Calculated properties

1. fluorite-type LuH₂ (Fm-3m, No. 225), -3% biaxial strain in the (001) plane: WC density of states within about 0.2 eV of the Fermi level 0.188 states/eV per atom, mean Fermi velocity 7.294 10⁵ m/s, energy relative to the unstrained cell 9.385 meV/atom, mean in-plane stress, positive in tension -5.182 GPa
2. Pt₃S₂Se₄ (Cm, No. 8): PBE+D3(BJ) (remark: doubtful) density of states within about 0.2 eV of the Fermi level 0.175 states/eV per atom
3. TlNaO (P4/nmm, No. 129): GGA-PBEsol density of states within about 0.2 eV of the Fermi level 0.315 states/eV per atom
4. FeMoAs₂ (Pmn2₁, No. 31), -1.5% biaxial strain in the (100) plane: GGA-PBE density of states within about 0.2 eV of the Fermi level 0.551 states/eV per atom, spin polarisation near the Fermi level -61.48 %, largest spin moment on one atom 1.906 μB, energy relative to the unstrained cell 5.520 meV/atom, mean in-plane stress, positive in tension -3.937 GPa
5. Ag₂CuAl₂ (Immm, No. 71), +0.5% biaxial strain in the (001) plane: GGA-PBE density of states within about 0.2 eV of the Fermi level 0.296 states/eV per atom, energy relative to the unstrained cell 0.397 meV/atom, mean in-plane stress, positive in tension 0.839 GPa
6. Co₂Ni₂Al₃ (R-3m, No. 166): GGA-PBE density of states within about 0.2 eV of the Fermi level 1.096 states/eV per atom, spin polarisation near the Fermi level -44.95 %, largest spin moment on one atom 1.138 μB
7. Hg₂SnSe₂Te (Imm2, No. 44): WC density of states within about 0.2 eV of the Fermi level 0.298 states/eV per atom
8. HfZr3N4 (R-3m): GGA-PBEsol density of states within about 0.2 eV of the Fermi level 0.297 states/eV per atom
9. Ag₂CuIn (I-4m2, No. 119): GGA-PBEsol density of states within about 0.2 eV of the Fermi level 0.294 states/eV per atom, mean Fermi velocity 12.17 10⁵ m/s
10. Hf3WC4 (R-3m), +1.2% biaxial strain in the (11-20) plane: GGA-PBE density of states within about 0.2 eV of the Fermi level 0.213 states/eV per atom, energy relative to the unstrained cell 6.217 meV/atom, mean in-plane stress, positive in tension 6.897 GPa
11. FeCoPt2 (Pmmm): GGA-PBEsol density of states within about 0.2 eV of the Fermi level 1.023 states/eV per atom, mean Fermi velocity 3.052 10⁵ m/s, spin polarisation near the Fermi level -59.58 %, largest spin moment on one atom 2.908 μB, Drude plasma energy (mean over directions) 6.234 eV, resistivity times mean free path, ρλ (mean over directions) 7.129 10⁻¹⁶ Ω m²
12. MoMnB₂ (I4₁md, No. 109): r²SCAN density of states within about 0.2 eV of the Fermi level 0.384 states/eV per atom, spin polarisation near the Fermi level 9.63 %, largest spin moment on one atom 2.740 μB
13. NiAg₃ (P4/mmm, No. 123), -1.5% uniaxial strain along [110]: DFT-LDA (remark: doubtful) density of states within about 0.2 eV of the Fermi level 0.537 states/eV per atom
14. Mn2PtNi5 (Pmmm), +2% uniaxial strain along [100], other dimensions held: GGA-PBE density of states within about 0.2 eV of the Fermi level 1.028 states/eV per atom, spin polarisation near the Fermi level 10.21 %, largest spin moment on one atom 3.274 μB
15. Ge5SiC2 (R3m), +1% biaxial strain in the (0001) plane: AM05 density of states within about 0.2 eV of the Fermi level 0.070 states/eV per atom, energy relative to the unstrained cell 2.074 meV/atom, mean in-plane stress, positive in tension 1.668 GPa
16. NbMoC₂ (Pmm2, No. 25): PBEsol+SOC density of states within about 0.2 eV of the Fermi level 0.639 states/eV per atom, mean Fermi velocity 3.533 10⁵ m/s